DFT results

We ran r2SCAN on the neutral lithium vacancy (V$_{\mathrm{Li}}$) (site 1 of 6) in lithium orthotantalate (P2/c, monoclinic) (cell size N$_{atoms}$ = 48) and found that its total magnetic moment per cell is 1 μ_B and its maximum atom-resolved spin moment is 0.589 μ_B. When substitutional fluorine on the oxygen site (F$_{\mathrm{O}}$) in Ca$_2$O$_6$SrTe (R-3, rhombohedral) (1 in every 18 substituted) is calculated with rMS-RPBEl, the total magnetic moment per cell is 1 μ_B and the maximum atom-resolved spin moment is 0.221 μ_B. We ran PBEsol on the neutral oxygen vacancy (V$_{\mathrm{O}}$) (site 3 of 4) in FeLiO$_4$Si (Pc, monoclinic) (cell size N$_{atoms}$ = 28) and found that its total magnetic moment per cell is 18 μ_B and its maximum atom-resolved spin moment is 3.630 μ_B. We ran r2SCAN+rVV10 on Al substituting for O (site 2 of 2) in SrNi4O8 (R-3m) (1 in 16) and found that its total magnetic moment per cell is 9 μ_B and its maximum atom-resolved spin moment is 1.675 μ_B.